We ran transition-state theory on optB88-vdW//r2SCAN+rVV10 on Mo(CO)6 adsorbed on a full inhibitor layer of pyrrole (bound by pyrrole → C4H4N* + ½ H2; 4.6 per nm²) on bare Mo(110) (1.54 nm² cell, gas at 10 Pa) (remark: not checked against measurements; with estimated vibrations) and found that its log10 of the equilibrium fractional coverage by the intact molecule, ignoring reactions (250 °C) is -6.6.
We ran transition-state theory on r2SCAN+rVV10 on RuO4 adsorbed on a full inhibitor layer of methanesulfonic acid (bound by MeSO3H → CH3SO3* + ½ H2; 5.7 per nm²), less one molecule per cell, on clean (0001) surface of ruthenium (supercell area 1.57 nm², p_gas = 10 Pa) (remark: not checked against measurements; with estimated vibrations) and found that its log10 of the equilibrium fractional coverage by the intact molecule, ignoring reactions (250 °C) is 0.0.
We ran transition-state theory on rev-vdW-DF2//r2SCAN+rVV10 on (tert-butyl)phosphine adsorbed on amorphous Al₂O₃ with 7.2×10¹⁴ OH/cm² (supercell area 1.11 nm², p_gas = 10 Pa) (remark: not checked against measurements; one patch of a glass that a learned potential made; the slab has a lower form) and found that its log10 of the equilibrium fractional coverage by the intact molecule, ignoring reactions (250 °C) is -5.7.
When trichloro(propyl)silane adsorbed on amorphous Si3N4 with 4.3 NH2 and 4.3 NH per nm² (1.16 nm² cell, gas at 10 Pa) is calculated with transition-state theory on r2SCAN+rVV10 (remark: not checked against measurements; one patch of a glass that a learned potential made; the slab has a lower form), the log10 of the equilibrium fractional coverage by the intact molecule, ignoring reactions (250 °C) is -7.7.
We ran transition-state theory on rev-vdW-DF2//r2SCAN+rVV10 on bis(ethylcyclopentadienyl)ruthenium adsorbed on a full inhibitor layer of HCOOH (bound by HCOOH + OH* → CHO2* + H2O; 4.1 per nm²) on amorphous SiO₂ with 4.1×10¹⁴ OH/cm² (supercell area 1.45 nm², p_gas = 10 Pa) (remark: not checked against measurements; one patch of a glass that a learned potential made; the slab has a lower form; with estimated vibrations) and found that its log10 of the equilibrium fractional coverage by the intact molecule, ignoring reactions (250 °C) is -8.2.
We ran transition-state theory on optB88-vdW//r2SCAN+rVV10 on acetone adsorbed on clean (111) surface of copper (supercell area 0.88 nm², p_gas = 10 Pa) (remark: not checked against measurements) and found that its log10 of the equilibrium fractional coverage by the intact molecule, ignoring reactions (250 °C) is -7.3.
When HfI4 adsorbed on a full inhibitor layer of aniline (bound by aniline + OH* → C6H6N* + H2O; 4.2 per nm²), less one molecule per cell, on amorphous HfO₂ with 6.7×10¹⁴ OH/cm² (supercell area 1.19 nm², p_gas = 10 Pa) is calculated with transition-state theory on rev-vdW-DF2//r2SCAN+rVV10 (remark: not checked against measurements; one patch of a glass that a learned potential made; with estimated vibrations), the log10 of the equilibrium fractional coverage by the intact molecule, ignoring reactions (250 °C) is -9.7.
We ran transition-state theory on r2SCAN+rVV10 on (1-ethyl-1,4-cyclohexadiene)(ethylbenzene)ruthenium adsorbed on a full inhibitor layer of ethanol (bound by EtOH → C2H5O* + ½ H2; 6.7 per nm²), less one molecule per cell, on bare TiN(100) (1.78 nm² cell, gas at 10 Pa) (remark: not checked against measurements; its electronic state is in doubt; with estimated vibrations) and found that its log10 of the equilibrium fractional coverage by the intact molecule, ignoring reactions (250 °C) is -8.6.
When tetrakis(dimethylamido)hafnium adsorbed on a full inhibitor layer of 1,3-diisopropylimidazol-2-ylidene (bound by IiPr → C9H15N2* + ½ H2; 1.3 per nm²), less one molecule per cell, on clean (110) surface of tungsten (supercell area 1.48 nm², p_gas = 10 Pa) is calculated with transition-state theory on optB88-vdW//r2SCAN+rVV10 (remark: not checked against measurements; its electronic state is in doubt; with estimated vibrations), the log10 of the equilibrium fractional coverage by the intact molecule, ignoring reactions (250 °C) is 0.0.
We ran transition-state theory on HSE06-D3(BJ)//r2SCAN+rVV10 on HfCl4 adsorbed on a full inhibitor layer of acetylacetone (enol) (bound by Hacac + OH* → C5H7O2* + H2O; 2.0 per nm²), less one molecule per cell, on amorphous TiO₂ with 4.1×10¹⁴ OH/cm² (supercell area 1.46 nm², p_gas = 10 Pa) (remark: not checked against measurements; a better pose may have been missed; one patch of a glass that a learned potential made; with estimated vibrations) and found that its log10 of the equilibrium fractional coverage by the intact molecule, ignoring reactions (250 °C) is 0.0.
We ran transition-state theory on optB88-vdW//r2SCAN+rVV10 on MoO2Cl2 adsorbed on clean (111) surface of platinum (supercell area 1.07 nm², p_gas = 10 Pa) (remark: not checked against measurements; its electronic state is in doubt; the adsorbed molecule has a nearly broken bond) and found that its log10 of the equilibrium fractional coverage by the intact molecule, ignoring reactions (250 °C) is -2.8.
When tetrakis(dimethylamido)hafnium adsorbed on a full inhibitor layer of aniline (bound by aniline + OH* → C6H6N* + H2O; 3.9 per nm²), less one molecule per cell, on amorphous Ta2O5 with 4.7 OH per nm² (1.27 nm² cell, gas at 10 Pa) is calculated with transition-state theory on optB88-vdW//r2SCAN+rVV10 (remark: not checked against measurements; one patch of a glass that a learned potential made; the slab has a lower form; with estimated vibrations), the log10 of the equilibrium fractional coverage by the intact molecule, ignoring reactions (250 °C) is -6.4.
When tetrakis(dimethylamido)hafnium adsorbed on a full inhibitor layer of acetylacetone (enol) (bound by Hacac → C5H7O2* + H*; 2.6 per nm²), less one molecule per cell, on bare C54-phase TiSi₂(001) (supercell area 1.57 nm², p_gas = 10 Pa) is calculated with transition-state theory on optB88-vdW//r2SCAN+rVV10 (remark: not checked against measurements; the slab has a lower form; with estimated vibrations), the log10 of the equilibrium fractional coverage by the intact molecule, ignoring reactions (250 °C) is 0.0.
We ran transition-state theory on HSE06-D3(BJ)//r2SCAN+rVV10 on H2 adsorbed on AlN(0001), with NH2 on three in four of the top Al atoms and NH3 on the rest, carrying the product of N-H* + MoOCl4 → N-MoOCl3* + HCl (1.00 nm² cell, gas at 10 Pa) (remark: not checked against measurements; the polar slab has an unscreened field; the precursor's own reaction is doubtful; the reference surface relaxed to a lower form) and found that its log10 of the equilibrium fractional coverage by the intact molecule, ignoring reactions (250 °C) is -7.3.
We ran transition-state theory on ωB97M-V//r2SCAN+rVV10 on MoF6 adsorbed on amorphous MoO₃, OH coverage 4.1 nm⁻² (native MoOx model) (supercell area 1.46 nm², p_gas = 10 Pa) (remark: not checked against measurements; one patch of a glass that a learned potential made) and found that its log10 of the equilibrium fractional coverage by the intact molecule, ignoring reactions (250 °C) is -11.9.
When tetrakis(dimethylamido)hafnium adsorbed on a full inhibitor layer of (dimethylamino)trimethylsilane (bound by SiMe3(NMe2) + H* → SiC3H9* + C2H7N; 3.0 per nm²), less one molecule per cell, on hydroxylated m-ZrO₂(-111), bridging OH coverage 4.5 nm⁻² (supercell area 1.33 nm², p_gas = 10 Pa) is calculated with transition-state theory on r2SCAN+rVV10 (remark: not checked against measurements; with estimated vibrations), the log10 of the equilibrium fractional coverage by the intact molecule, ignoring reactions (250 °C) is -11.1.
We ran transition-state theory on optB88-vdW//r2SCAN+rVV10 on bis(ethylcyclopentadienyl)ruthenium adsorbed on a full inhibitor layer of aniline (bound by aniline + OH* → C6H6N* + H2O; 3.6 per nm²), less one molecule per cell, on wz-CoO(0001) with 5.7 bridging OH nm⁻², as a model of the native oxide on cobalt (supercell area 1.40 nm², p_gas = 10 Pa) (remark: not checked against measurements; the reference layer relaxed to a lower form; this method nearly closes the oxide's gap; with estimated vibrations) and found that its log10 of the equilibrium fractional coverage by the intact molecule, ignoring reactions (250 °C) is -2.0.
When tetrakis(dimethylamido)hafnium adsorbed on a full inhibitor layer of acetylacetone (enol) (bound by Hacac → C5H7O2* + ½ H2; 2.7 per nm²), less one molecule per cell, on clean (0001) surface of cobalt (supercell area 1.47 nm², p_gas = 10 Pa) is calculated with transition-state theory on optB88-vdW//r2SCAN+rVV10 (remark: not checked against measurements; with estimated vibrations), the log10 of the equilibrium fractional coverage by the intact molecule, ignoring reactions (250 °C) is -12.4.